Simulation summary

| formula | system | theory | r_min(Sr–N), leaving ligand, reactant [Å] | upper end of the range of Sr–N distances to the leaving ligand in the optimized reactant structure [Å] | overall Wiberg-Mayer bond order between the leaving ligand and the rest of the complex | Bader charge of the leaving ligand in the reactant [e] | unrelaxed electronic dissociation energy [kJ mol⁻¹] |
|---|---|---|---|---|---|---|---|
| gas-phase reaction Sr(Me-amd)2 → Sr(Me-amd) + Me-amd | Me-amd: N,N'-dimethylacetamidinato | PBE0-D3(BJ) | 2.477 | 2.480 | 0.34 | -0.82 | 409 |
| gas-phase reaction Sr(guan)2 → Sr(guan) + guan | guan: N,N'-diisopropyl-2-dimethylamidoguanidinato | PBE0-D3(BJ) | 2.475 | 2.501 | 0.35 | -0.81 | 446 |